At the DFT-PBEsol level, the (111) surface of V3Cr2B6 (Cmmm) (no spin) shows a surface energy of 3.29 J/m^2.

At the DFT-r2SCAN level, the (20-23) surface plane of hexagonal HfTa<sub>2</sub> (P6<sub>3</sub>/mmc) shows a surface energy of 2.36 J/m^2.

According to DFT-r2SCAN, the (001) surface plane of tetragonal ZrTaC<sub>2</sub> (P4/mmm) has a surface energy of 1.75 J/m^2.

According to DFT-r2SCAN, a (1 1 0) slab of TlEr$_{3}$N (Pm$\bar{3}$m, cubic) has a surface energy of 1.46 J/m^2.

According to DFT-r2SCAN, the (10-2) surface plane of triclinic Pt<sub>4</sub>Cu<sub>5</sub>Al (P-1) has a surface energy of 1.68 J/m^2.

At the DFT-r2SCAN level, the (100) surface plane of triclinic Sr<sub>2</sub>CaLa<sub>2</sub>Ti<sub>3</sub>O<sub>12</sub> (P1) shows a surface energy of 1.00 J/m^2.

According to DFT-r2SCAN, the (10-11) surface plane of hexagonal Hf<sub>6</sub>PtAl<sub>2</sub> (P-62m) has a surface energy of 2.11 J/m^2.

At the r2SCAN+rVV10 level, the (012) surface plane of orthorhombic TaRu<sub>2</sub> (Pnma) shows a surface energy of 3.31 J/m^2.

At the DFT-r2SCAN level, the (122) surface of Pd4Cu5Al (P-1) shows a surface energy of 1.56 J/m^2.

According to DFT-r2SCAN, the (010) surface plane of monoclinic Li<sub>3</sub>MgAu<sub>2</sub> (C2/m) has a surface energy of 0.73 J/m^2.

At the DFT-r2SCAN level, the (001) surface of PrFeGe3 (I4mm) shows a surface energy of 1.06 J/m^2.

At the DFT-r2SCAN level, the (201) surface plane of orthorhombic Pd<sub>5</sub>Al<sub>3</sub> (Pbam) shows a surface energy of 1.51 J/m^2.

According to DFT-r2SCAN, the (110) surface plane of tetragonal Y<sub>3</sub>C<sub>5</sub> (P4/mmm) has a surface energy of 1.21 J/m^2.

According to DFT-r2SCAN, the (211) surface of B2 TiCo (Pm-3m) has a surface energy of 2.64 J/m^2.

At the r2SCAN+rVV10 level, the (001) surface plane of monoclinic BiScTe<sub>3</sub> (P2/m) shows a surface energy of 0.14 J/m^2.

At the DFT-r2SCAN level, the (30-1) surface plane of monoclinic Cu<sub>3</sub>AsSe<sub>2</sub>S<sub>2</sub> (C2) shows a surface energy of 0.31 J/m^2.

At the DFT-r2SCAN level, the (110) surface of HfPdCu (I4mm) shows a surface energy of 1.71 J/m^2.

According to DFT-r2SCAN, the (001) surface plane of orthorhombic TiNbB<sub>2</sub> (Amm2) has a surface energy of 2.73 J/m^2.

At the DFT-r2SCAN level, the (103) surface plane of chalcopyrite In<sub>0.5</sub>Ga<sub>0.5</sub>P shows a surface energy of 0.97 J/m^2.

According to DFT-r2SCAN, the (20-21) surface plane of trigonal SrMg<sub>2</sub>P<sub>2</sub> (P-3m1) has a surface energy of 0.82 J/m^2.

According to DFT-r2SCAN, the (230) surface plane of orthorhombic NbOsB (Pbam) has a surface energy of 3.42 J/m^2.

At the DFT-r2SCAN level, the (011) surface plane of orthorhombic Sc<sub>6</sub>MgIr<sub>5</sub> (Immm) shows a surface energy of 1.60 J/m^2.

At the DFT-r2SCAN level, the (10-10) surface of Ti3SiC2 (P63/mmc) shows a surface energy of 2.07 J/m^2.

According to DFT-r2SCAN, the (111) surface plane of cubic Mn<sub>3</sub>Si (Pm-3n) has a surface energy of 1.51 J/m^2.

According to DFT-r2SCAN, the (010) surface plane of orthorhombic Nd<sub>2</sub>RuC<sub>4</sub> (Ibam) has a surface energy of 0.94 J/m^2.

At the r2SCAN+rVV10 level, the (102) surface plane of chalcopyrite BeSnP<sub>2</sub> shows a surface energy of 1.18 J/m^2.

At the DFT-r2SCAN level, the (101) surface plane of tetragonal Fe<sub>7</sub>PtN<sub>2</sub> (P4/mmm) shows a surface energy of 2.01 J/m^2.

According to DFT-r2SCAN, the (11-22) surface plane of AlB2-type NbB<sub>2</sub> has a surface energy of 2.02 J/m^2.

According to DFT-r2SCAN, the (111) surface plane of cubic KB<sub>6</sub> (Pm-3m) has a surface energy of 1.49 J/m^2.

According to DFT-r2SCAN, the (150) surface of beta-MoB (Cmcm) has a surface energy of 3.03 J/m^2.

At the r2SCAN+rVV10 level, the (011) surface plane of orthorhombic Th<sub>3</sub>C<sub>2</sub>O (Immm) shows a surface energy of 1.38 J/m^2.

At the DFT-r2SCAN level, the (001) surface plane of monoclinic In<sub>10</sub>SnS<sub>14</sub> (Pm) (remark: may be polar) shows a surface energy of 0.35 J/m^2.